Computed values

ZrGeTe4 (Cmc21), temperature: 600 K
functional: r²SCAN+rVV10
frequency below which heat is carried (50%): 36 cm-1
frequency below which heat is carried (90%): 71 cm-1

NiAs-type MgSe (P63/mmc), at 600 K
functional: r²SCAN
frequency below which heat is carried (50%): 92 cm-1
frequency below which heat is carried (90%): 183 cm-1